Computed values

Formula, Symmetry, Theory, Result
CoCdSi2As2, R3m, PBE, density of states N(E) averaged over approximately EF ± 0.2 eV 0.552 states/eV per atom
CsTlNb₂O₇, "P4/mmm, tetragonal", PBEsol, a-axis lattice constant 3.846 Å; length of lattice vector c 11.47 Å; theoretical density 6.216 g/cm^3; mean nearest-neighbor separation 2.111 Å; distance from niobium to the closest atom in its first coordination shell 1.779 Å; first-shell Nb bond distance (max.) 1.969 Å